## mixed-dimer (2×4) reconstruction of clean GaP(001), reaction Zn(CH3)2(g) → ZnCH3* + CH3* (dissociative adsorption; ZnCH3 goes to the P atom and CH3 to the Ga atom) at the two atoms of one dimer (bare Ga and bare P), periodic surface cell, 2.36 nm²
rev-vdW-DF2//r2SCAN+rVV10 results
remark: not checked against measurements
adsorption energy before reaction (negative if bound): -0.42 eV
reaction energy (from the separated reactants to the product): -1.22 eV

## adsorbed antimony cluster of 2 atoms on single-layer WSe2, most favorable adsorption geometry found, cluster unreacted with the surface
GGA-PBEsol results
remark: the same calculation in r2SCAN+rVV10 missed its lab check
binding energy per atom against isolated adatoms (positive if bound): 1.60 eV
energy to detach one atom as an isolated adatom: 3.20 eV
binding energy per atom against free atoms (positive if bound): 1.84 eV

## CoI* → Co* + I* step on the mixed Al–Co-terminated CoAl(110) slab
r2SCAN+rVV10//rev-vdW-DF2 results
remark: the same calculation in rev-vdW-DF2 missed its lab check; the energy of spin polarization is rev-vdW-DF2's; the program warned about an electronic state; may be too high, as its change with spin is borrowed; no saddle, as the path falls straight to the products; the slab's lower magnetic state isn't used
energy of the proposed path's top above the adsorbed reactant: 0.13 eV

## interstitial H near the interface of HfO2 on Si(001), 0.6 Å into the Si from interface 1, the upper (001) face of Si against HfO2, bonded to 1 O at charge +1, bonded to 1 Hf + 1 Si at charge -1, Fermi level at the VBM of Si, against H2 molecules
r²SCAN results
remark: one site in one model; its depth differs with its charge; not checked against measurements
formation energy (charge +1): -0.66 eV

## gaseous MoMe3, name: trimethylmolybdenum
ωB97M-V//ωB97X-D3(BJ) results
remark: not checked against measurements; spin-contaminated
vertical electron affinity: 0.15 eV

## Al2O3 on In0.5Ga0.5As(001) with As termination, As atom (bonded to 2 Ga at 2.48 to 2.50 Å and 2 In at 2.62 to 2.63 Å; 9.7 Å into the In0.5Ga0.5As from the interface) in a stack
PBEsol ΔSCF on HSE06 geometries results
remark: atoms' shifts narrowly missed their lab check; one small model of the interface; the alloy is an ordered stand-in
core-level As 3d binding-energy shift (relative to the mean line inside the In0.5Ga0.5As): 0.01 eV
initial-state part of the As 3d shift (relative to the mean line inside the In0.5Ga0.5As): 0.01 eV
final-state (screening) part of the As 3d shift (relative to the mean line inside the In0.5Ga0.5As): 0.00 eV

## amorphous In-Ga-Zn-O (In:Ga:Zn = 5:1:3), Ga atom (bonded to 4 O at 1.82 to 1.86 Å), pristine structure from quench run 3
r²SCAN results
remark: such values missed their lab check; a learned potential made the glass
quadrupole coupling C_Q of ⁷¹Ga: -11.2 MHz
field-gradient asymmetry η: 0.77

## gaseous OsOCl⁻, singlet, anion of: chlorooxoosmium
ωB97X-D3(BJ) results
zero-point energy: 0.086 eV

## polar Pca2₁ ZrO2 containing Mg on 3.12% of cation sites together with compensating O-site vacancies on 1.56% of O sites, epitaxial constraint: polar phase (111), biaxial strain +3%, orientation of lowest energy for this phase, 1 SQS, Zr31MgO63
HSE06 on r2SCAN+rVV10 geometries results
remark: not checked against measurements; the polar phase is strongly distorted; the best-oriented polar phase is strongly distorted
highest filled level relative to the polar Pca21 film's (aligned at the anions): 0.00 eV
lowest empty level relative to the polar Pca21 film's (aligned at the anions): 0.00 eV

## F on O's site in amorphous In-Ga-Zn oxide (In:Ga:Zn = 2:3:1), charge +1, as a fluoride ion, with F bonded to Ga at 1.91 Å, In at 2.30 Å, Ga at 2.34 Å
r²SCAN results
remark: a learned potential made the glass
highest harmonic wavenumber of the defect's atoms, with the host held: 434 cm-1
Bader charge of that F: -0.79 e

## solid Al2(C5H12N2)(Me)4, molecular crystal in the P2/c structure, primitive cell of 2 formula units
rev-vdW-DF2 results
mean Al-C bond length: 2.004 Å
mean Al-N bond length: 2.051 Å
shortest intermolecular H-H contact: 2.26 Å
shortest intermolecular C-H contact: 3.00 Å
shortest intermolecular C-C contact: 3.77 Å
shortest intermolecular Al-Al contact: 4.12 Å

## a-Al2O3 slab with 7.2 surface OH per nm², trimethylaluminium adsorbed on a full inhibitor layer of (dimethylamino)trimethylsilane (bound by SiMe3(NMe2) + H* → SiC3H9* + C2H7N; 2.7 per nm²), less one molecule per cell,, simulation cell cross-section 1.11 nm²
optB88-vdW//r2SCAN+rVV10 results
remark: not checked against measurements; one patch of a glass that a learned potential made; the slab has a lower form
molecular adsorption energy (negative if bound): -1.84 eV

## Si2H6 adsorbate on a hydroxylated monoclinic HfO2(-111) surface with terminal and bridging OH coverages of 2.3 and 2.3 per nm², respectively, undissociated, 0.76 molecules/nm²
RPBE-D3//r2SCAN+rVV10 results
remark: not checked against measurements
adsorption energy (negative if bound): -0.31 eV

## additional tin atom in the amorphous Ti42C17N41 matrix, largest-void insertion with ionic relaxation, mean of the per-site values
RPBE on r2SCAN geometries results
remark: the same calculation in r2SCAN missed its lab check; a learned potential made the glass; some hops end in hardly any well; the glass settled further at some sites; single hops understate the barrier to diffusion
barrier of the easiest single hop: 1.35 eV
solution energy at the easiest hop's saddle (against bulk Sn): 2.85 eV

## lone Ru ad-atom on Cu(100)
transition-state theory on RPBE with r2SCAN+rVV10's prefactor results
remark: the same calculation in r2SCAN+rVV10 missed its lab check on barriers
rate per path of hopping in the easiest direction (25 °C): 0.37 s⁻¹
rate per path of hopping in the easiest direction (100 °C): 150 s⁻¹
rate per path of hopping in the easiest direction (250 °C): 150000 s⁻¹
rate per path of hopping in the easiest direction (400 °C): 6.6e+06 s⁻¹

## (2×1)-reconstructed Si(100) with each dimer capped by one OH and one H (OH groups all on the same side of the row), MoO2Cl2 adsorbed on a full inhibitor layer of (dimethylamino)trimethylsilane (bound by SiMe3(NMe2) + H* → SiC3H9* + C2H7N; 3.4 per nm²), less one molecule per cell,, simulation cell cross-section 1.18 nm²
transition-state theory on r2SCAN+rVV10 results
remark: not checked against measurements; with estimated vibrations
Arrhenius activation energy of molecular desorption (400 °C): 0.80 eV
log10 of the prefactor of molecular desorption in s⁻¹ (400 °C): 18.1
log10 of the rate constant of molecular desorption in s⁻¹ (250 °C): 10.3
log10 of the rate constant of molecular desorption in s⁻¹ (400 °C): 12.0
log10 of the rate constant of molecular desorption in s⁻¹ (550 °C): 13.1

## SiHI3_ads → SiHI2_ads + I_ads on silicon-terminated NbSi2(10-12)
RPBE//rev-vdW-DF2 results
remark: the barrier may be too low, as DFT didn't follow the whole path
energy of the transition state relative to the gas-phase reactant: 0.09 eV

## reaction of H3O⁺(aq) with the SiO2 model cluster SiF3-OSi(OH)2F that hydrolyzes the Si–O bond, microsolvated by 3 extra waters, 1 mol/L etchant, associative route
ωB97M-V/C-PCM//B3LYP-D4 results
remark: this method missed its lab check; in ωB97M-V/SMD it lies below a neighboring minimum, so is no barrier from that side; probably too high, as the hydronium must stay beside the bond
Gibbs energy of the third transition state relative to the separated reactants (H transfer, 25 °C): 89.2 kJ/mol

## SiI2N(CH3)2 adsorbed on Si-terminated tetragonal MoSi2(112)
rev-vdW-DF2 results
shortest bond from adsorbate N to surface Si: 1.96 Å
shortest bond from adsorbate Si to surface Mo: 2.48 Å
shortest bond from adsorbate Si to surface Si: 2.63 Å
shortest bond from adsorbate I to surface Si: 3.00 Å
longest C-N bond length within the adsorbate: 1.49 Å
N-Si bond length within the adsorbate: 1.94 Å

## gas-phase reaction GeH3I → GeH2 + HI
CCSD(T)//PBE0-D3(BJ) results
remark: not checked against measurements; the saddle lies below the separated products
activation enthalpy at 298 K (one step): 204.6 kJ/mol

## free-standing wurtzite (P6_3mc) AlN(11-20) slab with 8 cation layers, zero adsorbate coverage
r2SCAN+rVV10 results
remark: not checked against measurements
surface stress along the cell's 4.97 Å edge (positive if tensile): -0.79 N/m
surface stress perpendicular to the cell's 4.97 Å edge (positive if tensile): -0.79 N/m
magnitude of the shear surface stress along the cell's 4.97 Å edge: 0.00 N/m

## 4H-SiC(000-1) with single-bilayer steps and hydrogen passivation everywhere but the reaction site, reaction CH3* → CH2* + H* (decomposition of an adsorbed fragment; the group's H moves to a surface Si atom that is two bonds from its site) at two neighbouring atoms of a step's edge (Si-CH3 and bare Si), periodic surface cell, 2.62 nm²
RPBE//r2SCAN+rVV10 results
remark: r2SCAN+rVV10 missed its lab check on barriers
activation barrier: 1.41 eV
reverse barrier: 0.80 eV

## gaseous (tert-butylimido)tris(ethylmethylamido)tantalum (Ta(NtBu)(NEtMe)3), Ta atom (bonded to 4 N), isolated gas-phase molecule
r2SCAN+rVV10 results
shortest bond length Ta-N: 1.78 Å
longest bond length Ta-N: 2.02 Å

## AlAu in P21/m, point defect Au_i, angle between the a and c axes of 92°
r²SCAN results
relaxation volume (240-site supercell): 22.4 Å³
distance from the defect atom to the nearest Al atom: 2.44 Å
Bader charge of the Au defect atom: -1.65 e